Computed values

Task: estimate the r2SCAN with HSE06 band edges result for V_B in Mg8B5N10I (Imma) (8h site at (0, 0.11, 0.1), under the most favorable growth conditions for the defect).
Answer: formation energy with Fermi level in mid gap 3.66 eV

Task: estimate the r2SCAN+rVV10 with HSE06 band edges result for Br on S's site in PtS2 (R-3m) (in the growth that favours it most).
Answer: formation energy with Fermi level in mid gap 1.56 eV

Task: estimate the r2SCAN with HSE06 band edges result for Sn_Sb in Li3DySb2 (lithium dysprosium antimonide) (P-3m1) (under the most favorable growth conditions for the defect) (remark: further charges may be stable).
Answer: formation energy with Fermi level in mid gap 0.07 eV

Q: What does r2SCAN with HSE06 band edges give for Zr on Sc's site in ScAlO3 perovskite (Pnma) (in the growth that favours it most) (remark: further charges may be stable)?
A: The formation energy with Fermi level in mid gap is -0.87 eV.

Task: estimate the r2SCAN with HSE06 band edges result for Zr on Sc's site in LiScO2 (I41/amd) (in the growth that favours it most) (remark: further charges may be stable).
Answer: formation energy with Fermi level in mid gap -1.57 eV

Q: What does r2SCAN with HSE06 band edges give for F on S's site in MgZn2S3 (Imm2) (site 2b at 0 0.5 0.23, in the growth that favours it most)?
A: The formation energy with Fermi level in mid gap is 0.96 eV.

Task: estimate the r2SCAN with HSE06 band edges result for As_Si in CdSiAsP (I212121) (under the most favorable growth conditions for the defect).
Answer: formation energy with Fermi level in mid gap 1.14 eV

Q: What does r2SCAN with HSE06 band edges give for V_Se in BiIrSe (bismuth iridium selenide) (P213) (under the most favorable growth conditions for the defect) (remark: further charges may be stable)?
A: The formation energy with Fermi level in mid gap is 2.63 eV.